Calculated properties

[hybrid DFT (HSE06)] tetragonal LiY2AgTe4 (space group P-4, No. 81): calculated lowest direct bandgap = 1.39 eV, calculated band gap with SOC = 1.30 eV